Simulation summary

Calculations on the arsenic–nitrogen complex (As(Si)–Nᵢ) in Si (charge +1, spin 1/2, about C1 symmetry, nucleus: Si with 4 Si at 2.33 to 2.36 Å, 3.72 Å from the atom with the most spin, the lower in isotropic coupling's size of 2 such) with r2SCAN on HSE06 geometries (remark: this charge is never the stable one) yield a spin-up minus spin-down electron count in the atom's Voronoi cell of 0.030 electrons. Calculations on tantalum in an interstitial position (Taᵢ) in monoclinic HfO₂ (space group P2₁/c) (charge 0, spin 1/2, about C1 symmetry, nucleus: Hf with 7 O at 2.07 to 2.30 Å and 1 Ta at 2.60 Å, 2.6 Å from the atom with the most spin) with PBEsol on HSE06 geometries yield a spin-up minus spin-down electron count in the atom's Voronoi cell of 0.070 electrons.